Calculated properties

compound	space group	functional	volume [Å³ per atom]
MgMo5O8	P21/c	r2SCAN	11.5